Calculations on YAuGa (P6_3/mmc) with r2SCAN yield a density ρ of 9.46 g cm⁻³, a cohesion energy of 4.35 eV/atom and a total DOS at the Fermi energy of 0.40 per eV per atom. Calculations on LiRh2O4 (Fd-3m) with r2SCAN yield a shear elastic modulus of 21 GPa and a modulus of elasticity of 59 GPa. With r2SCAN+rVV10, we obtain for Na4Fe2OsAs4 (I-42m) a formation energy from the elements of -0.3 eV/atom. With r2SCAN, we obtain for LiScZrO4 (Imma) a formation energy from the elements of -3.4 eV/atom.